Crystal, System, Functional, Remark, IAO partial charge on Si in the ground state [e]
amorphous InGaZnO4 capped with amorphous SiO2 (model no. 2), Si atom (bonded to 1 F at 1.57 Å and 3 O at 1.59 to 1.61 Å; bonded to the added F; 3.7 Å into the amorphous SiO2 from the interface) at an O vacancy with added 2 F (charge 0; 5.3 Å into the amorphous SiO2 from the interface) in a stack, HSE06, one small model of the interface, 1.89
nitrided SiO2 on Si(001), "Si atom (bonded to 1 O at 1.66 Å, 1 N at 1.70 Å and 2 Si at 2.33 to 2.42 Å; bonded to the added N; 1.1 Å into the Si from the interface) at a regular Si-Si bond with added N (charge -1; 1.0 Å into the Si from the interface) in a stack", HSE06, one small model of the interface, 0.98
"SiO2 (nitrided) on SiC (4H polytype, polar planes)", "Si atom (bonded to 1 H at 1.51 Å, 3 O at 1.66 to 1.76 Å and 1 N at 1.92 Å; bonded to the added H; 2.0 Å into the amorphous SiO2 from the interface at the Si face (0001) of 4H-SiC) at interstitial H (charge -1; 3.1 Å into the amorphous SiO2 from the interface at the Si face (0001) of 4H-SiC) in a stack", HSE06, one small model of the interface, 1.45
pseudomorphic Si0.5Ge0.5/Si(001), Si atom (bonded to 3 Si at 2.35 to 2.39 Å; 2.1 Å from the defect's centre; 0.7 Å into the Si0.5Ge0.5 from the interface) at a Si vacancy (charge -1; spin moment 1 μB; 2.1 Å into the Si0.5Ge0.5 from the interface) in a stack, HSE06, one small model of the interface, -0.12